First-principles data

At the DFT-r2SCAN level, an O atom (bonded to 4 Zn; 3.39 Å from the defect) at interstitial H (charge -1; as H on metal; nearest metals Zn at 1.7 Å, Zn at 1.7 Å, Zn at 2.9 Å, Ga at 3.0 Å and Zn at 3.3 Å) in a-In–Ga–Zn–O with cation ratio In:Ga:Zn = 1:3:6 (remark: such values missed their lab check; a learned potential made the glass; usually not the lowest form at this charge; includes a lasting rearrangement of the glass) shows a ¹⁷O quadrupole coupling constant (C_Q) of 1.85 MHz and an asymmetry parameter η of the electric field gradient tensor of 0.72.

At the DFT-PBEsol level, wurtzite GaN with Sc on 41.7% of the cation sites ((0001) film at -3% biaxial strain, one quasi-random Ga28Sc20N48 cell, single domain) (remark: not checked against measurements) shows a stiffness matrix element C11 of 282 GPa, a stiffness matrix element C12 of 153 GPa, a stiffness matrix element C13 of 132 GPa, a stiffness matrix element C33 of 271 GPa and a stiffness matrix element C44 of 53 GPa.